Calculated properties

r²SCAN run on InAl3P4 (P-43m, #215), B_i, alloy with an ordered atomic arrangement finished: Bader charge of the B atom (defect charge +3) = 0.47 e, Bader charge of the B atom (defect charge +2) = 0.19 e, Bader charge of the B atom (defect charge +1) = -0.27 e, Bader charge of the B atom (defect charge 0) = -0.27 e, Bader charge of the B atom (defect charge -1) = -0.53 e